DFT results

The recoil ejection of HfF4 from the surface of reconstructed F-terminated a-HfO<sub>2</sub> surface (outward normal recoil on the HfF<sub>4</sub> moiety as a whole, bridging ligands shared with neighbours included, surface coordination 2 Hf-O/3 F-Hf, Hf 1.90 Å down from the highest atom, 1.19 nm² surface cell, 0 K) was studied in RPBE on r²SCAN geometries (remark: not checked against measurements; a learned potential made the glass), where its unrelaxed removal energy of neutral HfF<sub>4</sub> (all atoms fixed) equals 10.24 eV. The recoil ejection of AlBr from the surface of (111) surface of aluminum, initially bare, with 3.6 bromine atoms added per square nanometer (COM kick to AlBr along the outward normal, 6 Al-Al bonds to slab, group's Al at depth 2.35 Å from topmost atom, A<sub>cell</sub> = 0.83 nm², T = 0 K) was studied in r²SCAN+rVV10 on r²SCAN geometries (remark: the same calculation in r2SCAN missed its lab check on differences between elements' cohesive energies), where its unrelaxed removal energy of neutral AlBr (all atoms fixed) equals 2.74 eV. The recoil ejection of H from the surface of α-cristobalite SiO2(101) with 4.9 F per nm², then modified (added HF: 4.9 per nm²) (kick along the outward normal to the H atom and not to its ligands, which has 1 H-F bond to the surface or its ligands and lies 1.16 Å below the highest atom, 1.63 nm² cell at 0 K) was studied in r²SCAN+rVV10 on r²SCAN geometries (remark: not checked against measurements), where its energy required to fully detach neutral H without re-optimisation of any atomic positions equals 6.41 eV. The recoil ejection of F from the surface of H-passivated Si<sub>0.5</sub>Ge<sub>0.5</sub>(100)-2×1 (one H on every dimer atom) after an uptake of 3.3 HF/nm² (momentum imparted along the outward normal to the topmost atom, F, held to the surface by 1 F-Si bond, 1.22 nm² surface cell at 0 K) was studied in r2SCAN (remark: not checked against measurements), where its energy required to fully detach neutral F without re-optimisation of any atomic positions equals 6.70 eV.